First-principles data

Q: What does AFQMC on cohesion (against r2SCAN) give for BaBe2N2 (I4/mcm, No. 140)?
A: The ΔE_coh (AFQMC − DFT) is -0.12 eV/atom.